Simulation summary

compound & space group & case & method & remark & result \\
\hline
tetragonal Ba$_{4}$SbTe$_{2}$Br (100) surface & I4/mmm & 13.8 Å film & SCAN & doubtful: it includes the strain energy of another functional's geometry & surface energy 0.31 J/m2 \\
monoclinic CaLa$_{2}$Ru (100) surface & C2/m & 12.6 Å film & DFT-r2SCAN & - & mean distance to the nearest neighbour 2.884 Å; distance between the film's outermost nuclei 10.48 Å; shortest distance between two atoms 2.628 Å \\
tetragonal GdOs$_{2}$Si$_{2}$ & I4/mmm & - & HSEsol & - & density of states within about 0.4 eV of the Fermi level 0.378 states/eV per atom; spin polarisation near the Fermi level -3.63 %; largest spin moment on one atom 7.139 μB \\
tetragonal Pt$_{8}$Sb & I4/mmm & neutral Pt monovacancy (V$_{\mathrm{Pt}}$) (next to 11 Pt and 1 Sb), 27-atom cell, Sb-rich & DFT-HSE06 & doubtful: it includes the strain energy of another functional's geometry & defect formation energy 0.85 eV \\
tetragonal Na$_{4}$SnSe$_{4}$ (101) surface & P$\bar{4}$2$_{1}$c & 10.8 Å film & PBEsol+D3(BJ) & - & electron affinity 2.98 eV \\
tetragonal BaH$_{5}$O$_{3}$Br & P4/nmm & substitutional F on the O site (F$_{\mathrm{O}}$) (1-fold site), 1 in 12 & rVV10 & - & substitution energy 1.48 eV \\
KLiS & P4/nmm & (100) surface, 4.3 Å film & DFT-HSE06 & - & ionization energy 3.64 eV \\
monoclinic Ga$_{6}$PAs$_{2}$Sb$_{3}$ & Cm & neutral Sb antisite on the As site (Sb$_{\mathrm{As}}$) (site 2 of 2), 36-atom cell, from the pure elements & optB88-vdW & doubtful: it includes the strain energy of another functional's geometry & defect formation energy 0.78 eV \\